Simulation summary

## gas-phase insertion MoH2(EtCp)2 + SiF2 → MoH(SiHF2)(EtCp)2
ωB97M-V//ωB97X-D3(BJ) results
remark: this method missed its lab check on activation energies; part of the path wasn't followed, so the barrier may be higher
singlet TS enthalpy at 298 K with respect to the isolated reactants: 34.7 kJ mol⁻¹

## gas-phase ligand exchange Ni(CH2CHCH2)Cp + Al(C2H5)3 → Ni(C2H5)Cp + Al(CH2CHCH2)(C2H5)2
ωB97M-V//ωB97X-D3(BJ) results
remark: not checked against measurements; spin-contaminated
298 K enthalpy of the transition structure for elementary step 2 of 2 on the singlet PES relative to infinitely separated reactants: 74.3 kJ mol⁻¹

## bimolecular gas-phase exchange NbBr5 + BCl3 → NbBr4Cl + BBrCl2
PBE0-D3(BJ)//ωB97X-D3(BJ) results
remark: not checked against measurements
298 K enthalpy of the transition structure for elementary step 1 of 2 on the singlet PES relative to infinitely separated reactants: 2.0 kJ mol⁻¹

## the gas-phase ligand exchange Ti(CH3)2Cl2 + Al(CH3)3 → Ti(CH3)3Cl + Al(CH3)2Cl
r2SCAN-D4//ωB97X-D3(BJ) results
remark: not checked against measurements; a lower saddle may exist
298 K enthalpy of the transition structure for elementary step 1 of 2 on the singlet PES relative to infinitely separated reactants: -26.8 kJ mol⁻¹

## gas-phase ligand exchange PtH2(CH3)Cp + AlH3 → PtH3Cp + AlH2(CH3)
CCSD(T)//ωB97X-D3(BJ) results
remark: not checked against measurements; one step's saddle wasn't found in DFT; its basis overbinds saddles with such heavy atoms, so the barrier is probably too low
298 K enthalpy of the transition structure for elementary step 1 of 2 on the singlet PES relative to infinitely separated reactants: 36.8 kJ mol⁻¹

## gas-phase silylation Pt(CH3)2(cod) + Si2Cl6 → Pt(SiCl3)(CH3)(cod) + SiCl3CH3, cod: 1,5-cyclooctadiene
r2SCAN-D4//ωB97X-D3(BJ) results
remark: not checked against measurements; part of the path wasn't followed, so the barrier may be higher
298 K enthalpy of the transition structure for elementary step 1 of 2 on the singlet PES relative to infinitely separated reactants: 127.9 kJ mol⁻¹

## the gas-phase protolysis TaI5 + HN(CH3)2 → Ta(N(CH3)2)I4 + HI
ωB97M-V//ωB97X-D3(BJ) results
remark: this method missed its lab check on activation energies; part of the path wasn't followed, so the barrier may be higher
298 K enthalpy of the transition structure for elementary step 1 of 2 on the singlet PES relative to infinitely separated reactants: 14.8 kJ mol⁻¹

## the gas-phase ligand exchange PtH(CH3)(CO)2 + SiH4 → PtH2(CO)2 + SiH3CH3
PBE0-D3(BJ)//ωB97X-D3(BJ) results
remark: not checked against measurements; DFT didn't confirm the whole path
298 K enthalpy of the transition structure for elementary step 1 of 2 on the singlet PES relative to infinitely separated reactants: 59.6 kJ mol⁻¹

## gas-phase protolysis Mo((CH3)3CN)2Cl2 + N2H4 → Mo((CH3)3CN)2(NH2NH)Cl + HCl
PBE0-D3(BJ)//ωB97X-D3(BJ) results
remark: the same calculation in ωB97M-V missed its lab check on activation energies
298 K enthalpy of the transition structure for elementary step 2 of 2 on the singlet PES relative to infinitely separated reactants: 21.5 kJ mol⁻¹

## gas-phase ligand exchange CoCp2 + Al(CH3)3 → Co(CH3)Cp + Al(CH3)2Cp
r2SCAN-D4//ωB97X-D3(BJ) (ωB97X-V for some structures) results
remark: not checked against measurements; spin-contaminated
enthalpy of TS 2 of 2 at 298 K relative to the separated reactants, doublet surface: 51.7 kJ mol⁻¹

## gas-phase silylation Ni(Me-amd)2 + Si2H6 → Ni(Me-amd)(SiH3) + SiH3N(C(CH3)(NCH3))(CH3), Me-amd: N,N'-dimethylacetamidinate
r2SCAN-D4//ωB97X-D3(BJ) results
remark: not checked against measurements; spin-contaminated; a far lower saddle may exist
298 K enthalpy of the transition structure for elementary step 1 of 2 on the singlet PES relative to infinitely separated reactants: 31.3 kJ mol⁻¹

## gas-phase ligand exchange Co(Me-amd)2 + Al(CH3)3 → Co(Me-amd)(CH3) + Al(Me-amd)(CH3)2, Me-amd: N,N'-dimethylacetamidinate
PBE0-D3(BJ)//ωB97X-D3(BJ) results
remark: not checked against measurements
H(TS) − H(separated reactants) at 298 K, quartet path, step 1 of 2: -102.8 kJ mol⁻¹